DFT results

compound  method  remark  reaction energy with each species adsorbed separately [eV]
conversion of adsorbed RuHF₄ and adsorbed hydrogen into adsorbed RuF₄ and adsorbed H₂ on Ru(0001)  r2SCAN+rVV10//rev-vdW-DF2  this method puts whole depositions too far uphill  0.30